Computed values

A nearest-neighbor C$_\text{Al}$–Ge$_\text{Al}$ pair in α-Al$_2$O$_3$ (most stable geometry for each charge state) was studied in HSE06 (remark: not checked against measurements), where its Ω$_{rel}$ at q = 0 equals 1.4 Å³, its dE_f/dε for biaxial strain in the (001) plane, tension positive, q = 0 equals 30 meV/% and its ∂E$_{form}$/∂ε for [100] uniaxial loading with free lateral relaxation, tensile strain positive, charge 0 equals 10 meV/%. antipolar Pbca-ZrO$_2$ with 3.12% of the host cations replaced by barium and 3.12% by molybdenum (no applied stress, one SQS realization with cell contents Zr$_{30}$BaMoO$_{64}$) was studied in HSE06 on r2SCAN+rVV10 geometries (remark: not checked against measurements), where its theoretical bandgap energy (counting any defect levels) equals 2.80 eV. An In atom (with a share of the trapped electrons; neighbours O at 2.13, 2.18, 2.26 and 2.29 Å; nearest metal In at 3.02 Å; 2.2 Å from the defect) at an O vacancy holding one H (charge -1; as H on metal; the missing O was bonded to 3 In and 1 Zn; nearest metals In at 2.2 Å, In at 2.2 Å, Zn at 2.3 Å, In at 2.3 Å and In at 3.1 Å) in amorphous oxide of In and Zn in the atomic ratio 1:2 was studied in r2SCAN (remark: not checked against measurements; a learned potential made the glass; it may ionize in a larger cell; metals trap two of the electrons, and in HSE06 such forms are almost never as stable as charge +1; without the cell's charged background, about 0.2 eV higher per unit of positive charge; with the core hole its sign may differ), where its In 1s binding energy shift without final-state effects, relative to the In average in the defect-free film equals 0.16 eV and its initial-state contribution to the In 1s binding energy shift, referenced to the same atom with no defect present equals 0.13 eV. Within HSE06, a nearest-neighbor Ca$_\text{Y}$–Zr$_\text{Y}$ pair in C-type O$_3$Y$_2$ (charge +1, spin 1/2, on the Y site with 6 O at a mean 2.28 Å and the Y site with 6 O at a mean 2.28 Å, about C1 symmetry, nucleus: Y with 6 O at 2.17 to 2.54 Å, 2.54 Å from the atom with the most spin) (remark: the isotropic part lacks core polarization) is found to have an isotropic hyperfine constant a of yttrium-89 of 8.65 MHz and an axial component b of the ⁸⁹Y hyperfine tensor (where A∥ = a + 2b) of -2.03 MHz. a V_O–2H complex near the Al$_2$O$_3$/GaN(0001) interface (GaN(0001)/a-Al$_2$O$_3$, Ga face, interface 1, distance 1.1 Å into a-Al$_2$O$_3$) was studied in HSE06 (remark: one site in one model), where its spin-only total magnetic moment of the supercell, charge state +1 equals 1 μ_B and its max. Hirshfeld spin per atom (Ga, q = +1) equals 0.42 μ_B. A nearest-neighbor Ge$_\text{La}$–Si$_\text{La}$ pair in hexagonal La$_2$O$_3$ (charge -1, spin 1/2, about C1 symmetry, nucleus: Si with 4 O at 1.62 to 1.68 Å and 1 La at 3.22 Å, part of the defect, 4.25 Å from the atom with the most spin) was studied in r2SCAN on HSE06 geometries (remark: this charge is never the stable one; the isotropic part lacks core polarization), where its ²⁹Si isotropic hf coupling (A$_{xx}$ + A$_{yy}$ + A$_{zz}$)/3 equals -5.66 MHz and its ²⁹Si anisotropic hyperfine parameter b (with A∥ = a + 2b) equals -0.33 MHz. S on O's site next to a vacancy of O in monoclinic HfO2 (P21/c) (on the O site with 3 Hf neighbours at a mean 2.08 Å and the O site with 3 Hf neighbours at a mean 2.08 Å, net spin 0 μB at charge 0 and 1 μB at charge -1, in a metastable form at charge 0) was studied in r2SCAN (remark: one charge is never the lowest (negative U); such values missed their lab check), where its relaxation energy in charge state 0, from the equilibrium geometry of charge state -1 equals 0.80 eV, its S (q = 0, from the q = -1 geometry) equals 25, its ħΩ (charge 0, 0/-1 configuration coordinate) equals 24 meV and its ħΩ (charge -1, 0/-1 configuration coordinate) equals 22 meV. the gas-phase dissociative ionization e⁻ + WCl5(OSiMe3) → WCl4(OSiMe3) + Cl⁺ + 2 e⁻ was studied in PBE0-D3(BJ)//ωB97X-D3(BJ) (remark: not checked against measurements), where its thermodynamic threshold energy at 0 K equals 15.25 eV. Within r2SCAN+rVV10, the reaction Hf* + F* + HI(g) → HfI* + HF(g) at a top Hf atom (originally bonded to 6 F) on HfOF$_2$ in the amorphous phase (1.39 nm² supercell) (remark: not checked against measurements; one site of one small amorphous model) is found to have a ΔE$_{uptake}$ of the ligand of 0.43 eV. Within r2SCAN+rVV10, a 2-atom Pd cluster on bare wurtzite ZnO(10-10) (lowest flat-lying form) is found to have a min. d(Pd–Pd), intracluster of 2.52 Å, a shortest bond length to surface O of 2.12 Å, a Σq_Bader over the cluster atoms of 0.16 e, a net spin magnetization of the cluster by Hirshfeld partitioning of 1.6 μ_B and an adhesion energy of the cluster to the support, without cluster relaxation energy (positive = attractive) of 3.59 eV. The etch step (*Ge)SiH2(OH) + HF(g) → *GeH + SiH2F(OH)(g) (HF breaking the last Si-Ge back bond) on H-terminated Ge(111) (one H per surface Ge atom) (cell area 1.25 nm²) was studied in transition-state theory on HSE06-D3(BJ)//r2SCAN+rVV10 with a CCSD(T) cluster correction (remark: r2SCAN+rVV10 missed its lab check on barriers), where its log10 of the rate of passage through the TS in s⁻¹ per free site from the gas-phase reactant at 1 Torr and 25 °C equals -20.9, its log10 of the rate of passage through the TS in s⁻¹ per free site from the gas-phase reactant at 1 Torr and 250 °C equals -10.9, its log10 of the rate of passage through the TS in s⁻¹ per free site from the gas-phase reactant at 1 Torr and 600 °C equals -5.5, its log₁₀ of the surface reaction rate constant k (s⁻¹) from the adsorbed state at 25 °C equals -16.5, its log₁₀ of the surface reaction rate constant k (s⁻¹) from the adsorbed state at 250 °C equals -4.3 and its log₁₀ of the surface reaction rate constant k (s⁻¹) from the adsorbed state at 600 °C equals 2.2. interstitial-type H defect near the boundary of non-crystalline La$_2$O$_3$ on non-crystalline HfO$_2$ (z = 0.1 Å into a-La$_2$O$_3$ (z = 0 at interface 1), nearest bonded atoms 1 O at q = +1, 1 Hf and 2 La at q = -1) was studied in HSE06 (remark: one site in one model; the H stays a proton, with its electrons on the stack's own atoms; this method missed its lab check), where its effective electron correlation energy, U_eff, of the defect in charge state 0 equals -2.18 eV. The reaction Hf* + 4 F* + 4 HCl(g) → Hf vacancy + HfCl4(g) + 4 HF(g) at a top Hf atom (originally bonded to 6 F) on HfF$_4$ ($\bar{1}$11) surface (1.78 nm² supercell) was studied in ωB97M-V//r2SCAN+rVV10 (remark: r2SCAN+rVV10 missed its lab check on which materials etch), where its energy of the overall reaction per atom removed equals 3.70 eV. diffusion of the pair of substitutional S and a vacancy on Al sites along the coincidence interface of Al3Sc(111) with Ta-terminated WC-type TaN(0001) (1:4 coincidence cell, rotation angle 0°, TaN strained by -1.6% and -1.6%) was studied in RPBE (remark: the same calculation in r2SCAN missed its lab check; an idealized interface), where its migration barrier along [10$\bar{1}$] equals 1.13 eV, its migration barrier along [$\bar{1}$2$\bar{1}$] equals 1.13 eV, its lowest-direction migration energy relative to bulk equals -0.10 eV and its migration barrier in the easiest direction minus the bulk's, plus the segregation energy equals -0.14 eV. A nearest-neighbor Al$_\text{Zr}$–V$_\text{O}$ pair in HfO$_4$Zr (Pc) (polar orthorhombic phase, Hf and Zr in alternate (001) planes, charge 0, spin 1/2, on the O site with 2 Hf and 2 Zr at a mean 2.19 Å, about C1 symmetry, nucleus: Zr with 6 O at 2.04 to 2.24 Å, with the most spin) was studied in HSE06 (remark: hardly checked against measurements for such a metal; much of the isotropic part may be the PAW potential's error; the isotropic part is numerically unsure by about 3 MHz; the orbital term is left out, and may be large; the isotropic part lacks core polarization), where its ⁹¹Zr Fermi contact term A$_{iso}$ equals -84.8 MHz. anatase TiO2 (I41/amd) with Si on 6.25% of the Ti sites (1.8×10²¹ cm⁻³) (periodic array of neutral dopants, at the undoped r2SCAN lattice, no spin-orbit coupling) was studied in HSE06 on r2SCAN geometries (remark: not checked against measurements; other states lie between the host-like edges), where its theoretical bandgap from the top of the filled bands to the bottom of the empty bands in the doped cell, on the sampled k-mesh equals 3.451 eV. The band of the antisymmetric C-H stretch of CH3 bonded to three Ru (2 modes per cell) at the reacting site after the step OMe* → O* + CH3* (earlier: OMe is adsorbed alone) on bare Ru(0001) (1.0 nm² cell) was studied in r2SCAN+rVV10 (remark: such values missed their lab check in r2SCAN+rVV10; the product may have lower forms), where its harmonic wave number of the lowest-energy mode in the band equals 2839 cm^-1 and its position of the band's highest-lying mode in the harmonic approximation equals 2848 cm^-1. Within HSE06, B on Sb's site in BiSbTe3 (P2/m) (an ordered alloy, with the pure elements as reservoirs) (remark: an unsure finite-size correction; not checked against measurements) is found to have a formation energy ΔE$_f$ with the Fermi level at the center of the bandgap of 1.90 eV, a defect charge state q (E$_F$ at midgap) of 0.00 e and a charge-state 0 formation energy (E$_F$ at the VB maximum) of 1.90 eV. Within PBEsol on HSE06 geometries, a nearest-neighbor F$_\text{i}$–O$_\text{i}$ pair in zinc-blende GeSi (an ordered alloy, charge 0, spin 1/2, about Cs symmetry, nucleus: Si with 4 Ge at 2.39 to 2.40 Å, 5.95 Å from the atom with the most spin) (remark: this charge is never the stable one; sensitive to the k-mesh) is found to have an atomic spin population (Voronoi partitioning) of 0.017 electrons. the aqueous Si–O cleavage reaction between NH$_2$OH (reacting at its O site) and SiF$_3$-OSiH$_3$ (a molecular model of SiO$_2$) (microsolvated by 3 extra waters, 1 mol/L etchant, associative route, not the most favorable path found) was studied in LC-ωPBE-D3(BJ)/SMD//B3LYP-D4 (remark: this method missed its lab check), where its ΔG‡ at 25 °C (maximum rise in G from the reactants or any prior minimum) equals 47.6 kJ mol⁻¹. Within PBEsol on r2SCAN+rVV10 geometries, a short-circuited W(110)/Hf$_{0.5}$Zr$_{0.5}$O$_2$(001)/W(110) capacitor with a polar Pca2_1 film (8 cation planes thick, ordered alloy, bcc W strained to fit the film, single domain, polarization counted from cubic fluorite, with Ga in place of all the outermost cations and 1/2 O removed for each outermost cation at its top interface, polarized away from the top interface) (remark: not checked against measurements; an interface reacted) is found to have a change in electron barrier height at the top interface relative to the stoichiometric interface of 1.26 eV. La migration in bulk fcc Rh was studied in RPBE (remark: the same calculation in r2SCAN missed its lab check), where its overall diffusion activation energy (migration plus any defect formation) equals 2.53 eV. Hf(NMe2)4 adsorbed on β-Si3N4(0001) with 6.0 Si-H and 6.0 NH per nm² (molecular adsorbate, areal density 0.67 nm⁻²) was studied in ωB97M-V//r2SCAN+rVV10 (remark: not checked against measurements), where its adsorption energy (negative if bound) equals -1.02 eV. an N dangling bond (backed by two Ga and one Al) near the interface of SiO2 on the polar faces of Al0.25Ga0.75N (0.8 Å into the Al0.25Ga0.75N from interface 2, the N face, (000-1), of Al0.25Ga0.75N against SiO2, total charge 0, reaction: N• + H2 → N-H + H) was studied in r2SCAN (remark: one path at one site in one model; the start is hardly a minimum; the top is that of the reactants' approach, before the bond breaks; the reactants have a lower arrangement; not checked against measurements), where its activation energy of the forward reaction equals 0.01 eV.